{"compound": "tetragonal HfTi2Ni4Sb4 (hafnium titanium nickel antimonide)", "space_group": "I-42m, tetragonal", "system": "(001) slab, top layer 2 Ni, then Sb", "method": "r²SCAN", "work function [eV]": 4.0}